Q: What does DFT-r2SCAN give for Sc6Ge2AsTe3 (space group C2/m, no. 12)?
A: The electrons per atom (filled shells, Te 5p) is 4.7 and the band centre from the Fermi level (filled shells, Te 5p) is -3.84 eV.